amorphous Al80Sc12La8 oxide by r²SCAN+rVV10 (remark: a learned potential made the glass) => cv (harmonic, 500 K) 0.850 J/g·K, cv (harmonic, 600 K) 0.891 J/g·K
melt-quenched amorphous Sb26Se37S37 (at.%) by r²SCAN+rVV10 (remark: a learned potential made the glass) => cv (harmonic, 500 K) 0.334 J/g·K, cv (harmonic, 600 K) 0.337 J/g·K
amorphous In75Sn15Ga10 oxide by r²SCAN+rVV10 (remark: a learned potential made the glass) => cv (harmonic, 500 K) 0.428 J/g·K, cv (harmonic, 600 K) 0.440 J/g·K
melt-quenched amorphous Sb31Se69 (at.%) by r²SCAN+rVV10 (remark: a learned potential made the glass) => cv (harmonic, 500 K) 0.267 J/g·K, cv (harmonic, 600 K) 0.268 J/g·K
melt-quenched amorphous Si0.67La0.28Al0.05O1.357N0.318 by r²SCAN+rVV10 (remark: a learned potential made the glass) => cv (harmonic, 100 K) 0.200 J/g·K, cv (harmonic, 150 K) 0.300 J/g·K, cv (harmonic, 200 K) 0.383 J/g·K, cv (harmonic, 250 K) 0.451 J/g·K, cv (harmonic, 300 K) 0.507 J/g·K, cv (harmonic, 400 K) 0.589 J/g·K
melt-quenched amorphous HfO2–TiO2 (88 mol% HfO2, 12 mol% TiO2) by r²SCAN+rVV10 (remark: a learned potential made the glass) => cv (harmonic, 100 K) 0.120 J/g·K, cv (harmonic, 150 K) 0.180 J/g·K, cv (harmonic, 200 K) 0.227 J/g·K, cv (harmonic, 250 K) 0.263 J/g·K, cv (harmonic, 300 K) 0.289 J/g·K, cv (harmonic, 400 K) 0.323 J/g·K
melt-quenched amorphous Al0.75Si0.16Y0.09O0.807N0.516 by r²SCAN+rVV10 (remark: a learned potential made the glass) => cv (harmonic, 100 K) 0.203 J/g·K, cv (harmonic, 150 K) 0.356 J/g·K, cv (harmonic, 200 K) 0.493 J/g·K, cv (harmonic, 250 K) 0.607 J/g·K, cv (harmonic, 300 K) 0.698 J/g·K, cv (harmonic, 400 K) 0.826 J/g·K
melt-quenched amorphous (In2O3)0.587(WO3)0.286(ZnO)0.127 by r²SCAN+rVV10 (remark: a learned potential made the glass) => cv (harmonic, 500 K) 0.406 J/g·K, cv (harmonic, 600 K) 0.419 J/g·K
melt-quenched amorphous (HfO2)0.645(TiO2)0.262(Ta2O5)0.093 by r²SCAN+rVV10 (remark: a learned potential made the glass) => cv (harmonic, 100 K) 0.128 J/g·K, cv (harmonic, 150 K) 0.194 J/g·K, cv (harmonic, 200 K) 0.247 J/g·K, cv (harmonic, 250 K) 0.287 J/g·K, cv (harmonic, 300 K) 0.316 J/g·K, cv (harmonic, 400 K) 0.355 J/g·K
amorphous Si59Al30Zr11 oxide by r²SCAN+rVV10 (remark: a learned potential made the glass; the cells have voids) => cv (harmonic, 100 K) 0.242 J/g·K, cv (harmonic, 150 K) 0.385 J/g·K, cv (harmonic, 200 K) 0.505 J/g·K, cv (harmonic, 250 K) 0.605 J/g·K, cv (harmonic, 300 K) 0.688 J/g·K, cv (harmonic, 400 K) 0.809 J/g·K
amorphous Si$_{0.66}$Ca$_{0.34}$O$_{0.63}$N$_{0.69}$ by r²SCAN+rVV10 (remark: a learned potential made the glass) => cv (harmonic, 500 K) 0.907 J/g·K, cv (harmonic, 600 K) 0.960 J/g·K
melt-quenched amorphous C (2.3 g/cc) by r²SCAN+rVV10 (remark: a learned potential made the glass) => cv (harmonic, 500 K) 1.27 J/g·K, cv (harmonic, 600 K) 1.44 J/g·K